Simulation summary

formula  space group  method  magnetic moment [μ_B/atom]
CaCuO2Br  I4mm  r2SCANh  0.00